Simulation summary

| Crystal | Symmetry | Theory | Density [g/cm³] | Energy above competing phases [meV/atom] | Cohesive energy [eV/atom] |
|---|---|---|---|---|---|
| Rb2SrBr4 | I4/mmm, #139 | r²SCAN+rVV10 | 3.25 | 86 | 3.47 |
| BOI | P63/m, #176 | PBE | 2.60 | 13 | 4.89 |